With r2SCAN, we obtain for orthorhombic Y2Rh2Zn (Immm) an electronic density of states near the Fermi level (within about 0.4 eV) of 0.487 states/eV per atom.

Calculations on a neutral Ru vacancy in Y3Ru2Al9 (Immm) (28-atom cell) with MS1 yield an electronic density of states near the Fermi level (within about 0.4 eV) of 0.392 states/eV per atom.

Calculations on a neutral vacancy on the carbon sublattice (site 4 of 4) in tetragonal ordered Ta0.625Nb0.375C (P4/mmm) (32 atoms/cell) with r²SCAN+SOC yield an electronic density of states near the Fermi level (within about 0.4 eV) of 0.349 states/eV per atom.

With LDA, we obtain for Se substituting for S (site 2 of 3) in Y6SiS5 (C2/m) (20% Se) an electronic density of states near the Fermi level (within about 0.4 eV) of 0.389 states/eV per atom.

With PBEsol, we obtain for a zinc atom occupying a palladium lattice site (site 3 of 4) in tetragonal Ti2Pd9Ge (P4/mmm) (on 1 of 36 sublattice sites) an electronic density of states near the Fermi level (within about 0.4 eV) of 0.487 states/eV per atom.

With HSE06, we obtain for a neutral V vacancy in V2W3N5 (P-6m2) (40-atom cell) an electronic density of states near the Fermi level (within about 0.4 eV) of 0.300 states/eV per atom.

With r²SCAN+D3(BJ), we obtain for an antimony atom occupying a sulfur lattice site (site 4 of 4) in trigonal VSn3S4Te4 (P3m1) (on 1 of 12 sublattice sites) (remark: doubtful: the cells may differ in a second way, such as a distortion that only some of them made, so their differences needn't come from the stated change) an electronic density of states near the Fermi level (within about 0.4 eV) of 0.561 states/eV per atom, a spin polarisation near the Fermi level of 24.32 %, a net spin magnetisation per cell of 4.92 μB and a highest spin moment of any atom of 1.716 μB.

Calculations on Sc2IrCo (Fm-3m) with r2SCAN yield an electronic density of states near the Fermi level (within about 0.4 eV) of 0.385 states/eV per atom, a spin polarisation near the Fermi level of -7.42 % and a highest spin moment of any atom of 1.275 μB.

With BEEF-vdW, we obtain for a molybdenum atom occupying a zirconium lattice site (11-fold site) in hexagonal Zr2Sn (P6_3/mmc) (on 1 of 24 sublattice sites) an electronic density of states near the Fermi level (within about 0.4 eV) of 0.754 states/eV per atom.

With LDA, we obtain for a molybdenum atom occupying a zirconium lattice site in monoclinic Al4Zr2C5 (C2/m) (on 1 of 6 sublattice sites) an electronic density of states near the Fermi level (within about 0.4 eV) of 0.195 states/eV per atom.

Calculations on a neutral vacancy on the yttrium sublattice in trigonal Y3RuGa3Ge2 (P31m) (27 atoms/cell) with optB88-vdW yield an electronic density of states near the Fermi level (within about 0.4 eV) of 0.435 states/eV per atom.

Calculations on monoclinic SrCuO2 (P2_1/m) with PBEsol yield an electronic density of states near the Fermi level (within about 0.4 eV) of 0.176 states/eV per atom.

Calculations on tetragonal TaIr2 (I4_1/amd) with r2SCAN yield an electronic density of states near the Fermi level (within about 0.4 eV) of 0.458 states/eV per atom.

Calculations on Ni5Ga2Sb (I4/mmm) with PBEsol yield an electronic density of states near the Fermi level (within about 0.4 eV) of 0.526 states/eV per atom.

Calculations on a neutral vacancy on the zinc sublattice (next to 1 Ti, 6 Zn and 7 Zr) in orthorhombic Zr5TiZn6 (Cmmm) (36 atoms/cell) with r2SCAN yield an electronic density of states near the Fermi level (within about 0.4 eV) of 0.617 states/eV per atom.

With r2SCAN, we obtain for a zinc atom occupying an indium lattice site (4-fold site) in trigonal In2CuAu3Sn3 (P3m1) (on 1 of 8 sublattice sites) an electronic density of states near the Fermi level (within about 0.4 eV) of 0.337 states/eV per atom.

With r2SCAN, we obtain for an arsenic atom occupying a phosphorus lattice site in orthorhombic BaPd2PSb (Fmmm) (on 1 of 6 sublattice sites) an electronic density of states near the Fermi level (within about 0.4 eV) of 0.397 states/eV per atom.

Calculations on a neutral vacancy on the calcium sublattice in tetragonal Ca2Zn2In (P4/mbm) (30 atoms/cell) with LDA yield an electronic density of states near the Fermi level (within about 0.4 eV) of 0.590 states/eV per atom.

Calculations on W substituting for Ti in Hf2Nb2TiC5 (R3m) (1 in 4) with HSE06 yield an electronic density of states near the Fermi level (within about 0.4 eV) of 0.231 states/eV per atom.

With HSE12, we obtain for C substituting for P (next to 6 Ti) in HfTi3As2P2 (P3m1) (1 in 8) an electronic density of states near the Fermi level (within about 0.4 eV) of 0.259 states/eV per atom.

With PBEsol, we obtain for spinel Mg2VO4 an electronic density of states near the Fermi level (within about 0.4 eV) of 0.370 states/eV per atom, a spin polarisation near the Fermi level of 99.85 %, a VRH shear modulus G of 76.36 GPa, a Hill Young's modulus EH of 198.1 GPa, an elastic tensor component C11 of 244.4 GPa and an elastic tensor component C12 of 122.3 GPa.

With SOGGA, we obtain for orthorhombic Ta5Ru6Ni (Immm) an electronic density of states near the Fermi level (within about 0.4 eV) of 0.685 states/eV per atom.

With BEEF-vdW, we obtain for a gallium atom occupying a zinc lattice site (site 1 of 2) in hexagonal Cu13Zn3 (P-6m2) (on 1 of 9 sublattice sites) an electronic density of states near the Fermi level (within about 0.4 eV) of 0.282 states/eV per atom.

With HISS, we obtain for CoRh2Pd12 (C2/m) (remark: doubtful: the cells may be in different spin or electronic states, so their differences needn't come from the stated change) an electronic density of states near the Fermi level (within about 0.4 eV) of 0.442 states/eV per atom.

Calculations on a neutral vacancy on the thallium sublattice (site 2 of 2) in trigonal Mg2Tl (P31m) (54 atoms/cell) with PBEsol yield an electronic density of states near the Fermi level (within about 0.4 eV) of 0.373 states/eV per atom.

With PBEsol, we obtain for a zinc atom occupying a tin lattice site in hexagonal ordered Sr0.5Ca0.5Ni2Sn (P-6m2) (x_Zn = 12.5%) an electronic density of states near the Fermi level (within about 0.4 eV) of 0.658 states/eV per atom.

Calculations on tetragonal Ta8V (I4/mmm) with r²SCAN+SOC yield an electronic density of states near the Fermi level (within about 0.4 eV) of 1.405 states/eV per atom.

With HSE12s, we obtain for Cu substituting for Zn in PtAu2Zn (P4mm) (1 in 8) an electronic density of states near the Fermi level (within about 0.4 eV) of 0.229 states/eV per atom.

Calculations on trigonal Zr3Se2Te4 (P-3m1) with r²SCAN+rVV10 yield an electronic density of states near the Fermi level (within about 0.4 eV) of 0.248 states/eV per atom.

Calculations on cubic Co4GaSe8 (F-43m) with r2SCAN yield an electronic density of states near the Fermi level (within about 0.4 eV) of 0.547 states/eV per atom.

Calculations on In2BNP2 (P3m1) with LDA yield an electronic density of states near the Fermi level (within about 0.4 eV) of 0.107 states/eV per atom.

With r²SCAN+SOC, we obtain for Nb5W2 (I4/mmm) an electronic density of states near the Fermi level (within about 0.4 eV) of 0.963 states/eV per atom.